HSE06 predicts that the (100) surface of LaAgOSe (P4/nmm) (10.2 Å film) has an electron affinity (EA) of 2.47 eV.